Compound & Case & Functional & Remark & Result \\
\hline
HF2⁻-mediated Si–Si scission of SiF3-SiF3 (a cluster representing silicon) in aqueous medium & 3 added explicit waters, c(etchant) = 1 mol/L, along the associative path & ωB97M-V/SMD//B3LYP-D4 & this method missed its lab check; the change with temperature is unreliable & Gibbs energy of activation at 80 °C taken as the largest increase from the reactants or any preceding minimum 34.9 kJ/mol; log10(k_Eyring/s⁻¹) per bond at 80 °C with 1 mol/L etchant 7.7 \\
aqueous oxidation of an edge SiF2-Si linkage in an H-terminated 10-atom Si cluster that represents the (100) surface, by peracetic acid in the presence of HF & extra explicit H2O: 3, etchant: 1 M and preassociated, oxidation: multistep & ωB97M-V/SMD//B3LYP-D4 & this method missed its lab check; the change with temperature is unreliable & Gibbs energy of activation at 80 °C taken as the largest increase from the reactants or any preceding minimum 69.6 kJ/mol; lg(k/s⁻¹) per bond from Eyring theory at 80 °C and c(preassociated etchant) = 1 mol/L 2.6 \\